Simulation summary

Calculations on the CSi<sub>3</sub>(001) surface in Cmcm (8.3 Å film) with r2SCAN+rVV10 yield a density of states within about 0.2 eV of the Fermi level of 0.445 states/eV per atom.
Calculations on the PuRu<sub>2</sub>Si<sub>2</sub>(100) surface in I4/mmm (8.2 Å film) with DFT (r2SCAN) yield a density of states within about 0.2 eV of the Fermi level of 1.201 states/eV per atom, a spin polarisation near the Fermi level of 57.15 % and a largest spin moment on one atom of 5.268 μB.
With r2SCAN+D3(BJ), we obtain for the (110) surface of CrB-type YGe in Cmcm (7.9 Å film) a density of states within about 0.2 eV of the Fermi level of 0.800 states/eV per atom.
With optB88-vdW, we obtain for the Au<sub>2</sub>NbTa(010) surface in Cmm2 (4.2 Å film) a density of states within about 0.2 eV of the Fermi level of 0.668 states/eV per atom.
With DFT (r2SCAN), we obtain for the AgSr<sub>4</sub>(101) surface in I4/m (11.2 Å film) a density of states within about 0.2 eV of the Fermi level of 1.145 states/eV per atom.
Calculations on Ba3Sr3Mg2 in Immm with SG4 yield a density of states within about 0.2 eV of the Fermi level of 1.177 states/eV per atom.
With r2SCAN+SOC, we obtain for the AuMg<sub>3</sub>Pd<sub>2</sub>Sc<sub>3</sub>(10-10) surface in P-62m (12.4 Å film) a density of states within about 0.2 eV of the Fermi level of 0.807 states/eV per atom.
Calculations on the (110) surface of ScAg8Zn2 in C2/m (11.9 Å film) with DFT (LDA) yield a density of states within about 0.2 eV of the Fermi level of 0.423 states/eV per atom.
With DFT (r2SCAN), we obtain for the (010) surface of TaPt2Se3Te3 in Cm (5.8 Å film) a density of states within about 0.2 eV of the Fermi level of 0.438 states/eV per atom.
Calculations on the (001) surface of Cr2Hf2C3 in C2/m (4.8 Å film) with HSE03 yield a density of states within about 0.2 eV of the Fermi level of 0.436 states/eV per atom, a spin polarisation near the Fermi level of -1.56 % and a largest spin moment on one atom of 2.057 μB.
With DFT (LDA), we obtain for Ge<sub>2</sub>NbSc<sub>2</sub>Ti in P-4m2 a density of states within about 0.2 eV of the Fermi level of 0.875 states/eV per atom.
Calculations on a (001)-oriented film of CoIr<sub>3</sub>Ru (about 10 Å thick (on the ordered crystal's own axes), with Ni for the outermost Ir) with DFT (LDA) yield a density of states within about 0.2 eV of the Fermi level of 1.503 states/eV per atom, a spin polarisation near the Fermi level of -1.58 % and a largest spin moment on one atom of 1.130 μB.
With vdW-DF2, we obtain for the In<sub>4</sub>MgPt(100) surface in I4/mcm (3.4 Å film) (remark: doubtful) a density of states within about 0.2 eV of the Fermi level of 0.535 states/eV per atom.
With DFT-PBEsol, we obtain for the (001) surface of Ru4Ni3 in C2/m (22.8 Å film) a density of states within about 0.2 eV of the Fermi level of 1.159 states/eV per atom.
Calculations on ZrCuAl in P-62m with HSEsol yield a density of states within about 0.2 eV of the Fermi level of 0.272 states/eV per atom.
Calculations on the Ge<sub>2</sub>Zn<sub>2</sub>Zr(001) surface in Cmcm (5.7 Å film) with r2SCAN+SOC (remark: doubtful) yield a density of states within about 0.2 eV of the Fermi level of 0.510 states/eV per atom.
With BLYP, we obtain for the AlS<sub>2</sub>Sn(11-20) surface in R-3m (8.6 Å film) a density of states within about 0.2 eV of the Fermi level of 0.245 states/eV per atom.
With MGGAC, we obtain for the CuPtSb(110) surface in F-43m (12.9 Å film) a density of states within about 0.2 eV of the Fermi level of 0.432 states/eV per atom.
With vdW-DF3-opt2, we obtain for the CNbV(010) surface in Pnma (8.9 Å film) a density of states within about 0.2 eV of the Fermi level of 0.593 states/eV per atom.
Calculations on the Co<sub>2</sub>PtSi<sub>2</sub>(100) surface in P4/mbm (16.5 Å film) with DFT (r2SCAN) (remark: doubtful: a missing or small moment may come from starting with too little spin, or none) yield a density of states within about 0.2 eV of the Fermi level of 0.665 states/eV per atom.
Calculations on YSc2S3 in P-3m1 with DFT (r2SCAN) yield a density of states within about 0.2 eV of the Fermi level of 0.473 states/eV per atom.
With DFT (r2SCAN), we obtain for the (110) surface plane of cubic Zr2MoRh in Fm-3m, #225 (d_slab = 4.6 Å) (remark: doubtful: the average over energy may be far from the value at the Fermi level itself, and can even change the other way) a density of states within about 0.2 eV of the Fermi level of 0.959 states/eV per atom.
Calculations on a (0001)-oriented film of hafnium disilicide (about 11 Å thick, with V for the outermost Hf) with DFT (r2SCAN) yield a density of states within about 0.2 eV of the Fermi level of 0.410 states/eV per atom, a spin polarisation near the Fermi level of 0.24 % and a largest spin moment on one atom of 1.569 μB.
Calculations on the Au<sub>2</sub>SnSrZn(100) surface in I-4m2 (8.8 Å film) with DFT (LDA) yield a density of states within about 0.2 eV of the Fermi level of 0.436 states/eV per atom.